Simulation summary

formula  symmetry  method  remark  result
lanthanum iridium germanide La₃Ir₄Ge₄  No. 71  r2SCAN  metallic, and in good metals electrons carry most of the heat  bulk-to-shear modulus ratio 2.56; longitudinal sound velocity 4.33 km s⁻¹; transverse wave speed c_T 2.20 km s⁻¹; Debye velocity 2.46 km s⁻¹; θ_Debye 268 K; κ_L,min 0.65 W/(m·K)
NiPd₆Zn₂ intermetallic  No. 69  r2SCAN  -  normalized volume derivative of the magnetic moment, (V/M)(dM/dV) 0.56; hydrostatic bulk modulus 168 GPa
VS₂Br₂  No. 12  r2SCAN+rVV10 shifted to the HSE06 gap  -  refractive index (589 nm, 32° from c) 2.47; refractive index n along [010] at λ = 589 nm 2.67; refractive index n at 11° from [100] (λ = 589 nm) 2.76
AgZn₈Ga₅ intermetallic  No. 82  r2SCAN  -  imaginary part of the interband dielectric function at 3 eV 13; imaginary part of the interband dielectric function at 5 eV 3.0
V₂Co₃Ru intermetallic  No. 65  r2SCAN  -  average Bader volume of V 9.7 Å3; average Bader volume of Co 12.2 Å3; average Bader volume of Ru 15.4 Å3
Fe₂Ti₃Nb(PO₄)₆  No. 1  r2SCAN+U  -  average Bader volume of Fe 11.6 Å3; average Bader volume of Ti 7.6 Å3; average Bader volume of Nb 10.0 Å3; average Bader volume of P 2.8 Å3; average Bader volume of O 15.5 Å3
CuTe2  Pnnm  r2SCAN+rVV10  -  Cu 3d PDOS at E_F (states/eV/Cu atom) 0.29; Te 5s PDOS at E_F (states/eV/Te atom) 0.012; Te 5p PDOS at E_F (states/eV/Te atom) 0.56
C21H15FO  C2  r2SCAN+rVV10  -  CBM effective mass 2.40 m0
radium gallium bromide RaGa₂Br₈  No. 12  r2SCAN+rVV10 shifted to the HSE06 gap  -  long-wavelength refractive index 1.84; high-frequency dielectric constant 3.39; 589 nm refractive index 1.88; Δn(λ → ∞) 0.029; birefringence (λ = 589 nm) 0.031; Abbe's number 28
Ca₂Ti₆O₁₁N₂  No. 8  r2SCAN + SOC  -  spin splitting ΔE_VB 3 meV; conduction-band spin splitting 0.00 meV
lanthanum magnesium hydride LaMgH₅  No. 63  r2SCAN  -  VB1–VB2 splitting 0.67 eV
strontium yttrium bismuth phosphide Sr₂Y₂Bi₂P  No. 139  r2SCAN+rVV10  -  absorption cross section per unit volume of a small sphere in water from 400 to 700 nm 12 μm²/μm³; absorption cross section per unit volume of a small sphere in water from 700 to 1350 nm 6.5 μm²/μm³
Mg₅Cu₆Al intermetallic  No. 71  r2SCAN  -  hyperbolic spectral bandwidth Δ(ħω) 0.00 eV; interband ε_2 averaged over 800–2500 nm 25
Ag8Si  I4/mmm  r2SCAN  -  absorption cross section per unit volume of a small sphere in water from 400 to 700 nm 25 μm²/μm³; absorption cross section per unit volume of a small sphere in water from 700 to 1350 nm 1.9 μm²/μm³
radium calcium arsenide RaCaAs₂  No. 187  r2SCAN+rVV10  -  electric field gradient V_zz at Ra -17.9 ×10²¹ V/m²; EFG asymmetry parameter η at the Ra site 0.00; electric field gradient V_zz at Ca -0.60 ×10²¹ V/m²; EFG asymmetry parameter η at the Ca site 0.00; size of the Ca NMR quadrupolar coupling C_Q 0.597 MHz; highest zero-field quadrupole resonance frequency of the Ca nuclei 0.128 MHz
cesium beryllium iodide CsBeI₃  No. 12  r2SCAN+rVV10  -  average Bader volume of Cs 40.2 Å3; average Bader volume of Be 2.7 Å3; average Bader volume of I 51.6 Å3